Calculated properties

compound, symmetry, method, formation energy [eV per atom], expt.
ZnLiSb, No. 216, r²SCAN+rVV10, -0.42, -
monoclinic KClO3, No. 11, r2SCAN, -0.81, formation enthalpy -397.73 kJ/mol (298.15 K)
BeB2N2, P3m1, r2SCAN, -0.66, -
Au4Tl2S3, No. 59, r2SCAN, -0.31, -
MgH2, No. 47, r2SCAN, -0.07, MgH2 (P42/mnm): formation enthalpy -74 kJ/mol (298 K)
PbCs2F6, No. 164, PBE, -2.43, -
CuKTe2, No. 66, r2SCAN, -0.54, -
CuSrSb2, No. 129, PBE, -0.51, -
Be3Co, No. 139, r2SCAN, -0.22, -
AgTl3ICl3, No. 160, r²SCAN+rVV10, -0.93, -
AlCdGeN3, No. 9, HSEsol, -0.54, -
RhV3B4, No. 47, PBE, -0.70, -
Zn2SrP2, No. 62, r2SCAN, -0.82, -
Fe3Te, No. 164, r2SCAN, 0.00, -
Ca2SrN2, No. 60, r2SCAN, -0.80, -
FeBa3Te4Br, No. 140, PBE, -1.32, -
RuFe, No. 221, r2SCAN, 0.06, -
Ca7K, No. 229, r2SCAN, 0.10, -
ScCu2O4, No. 131, r2SCAN, -1.60, -
anti-Ruddlesden-Popper Ca4P2O, -, PBE, -1.69, -
AlTlMn2Zr2, No. 63, r2SCAN, -0.25, -
BeCoF5, C2/c, r²SCAN+U, -2.70, -
cobalt blue (Al2CoO4), -, r2SCAN, -2.72, formation enthalpy -2.8856 eV/atom (298 K)
Ga2Ce3B12, No. 139, r2SCAN, -0.53, -
CuCsTe4, No. 19, r²SCAN+rVV10, -0.42, -
CrCoHTeO6, No. 7, r²SCAN+U, -1.50, -
Ga2BaSe4, No. 97, rev-vdW-DF2, -1.08, -
Re3Be2Si4, Fddd, PBE, -0.35, -
LuHSe, No. 187, r2SCAN, -1.55, -
SrPd2AuZn2, Cmmm, r2SCAN, -0.64, -
GdCuS2, P21/c, r2SCAN, -1.59, -
Rh2PaLu, No. 14, r2SCAN, -0.92, -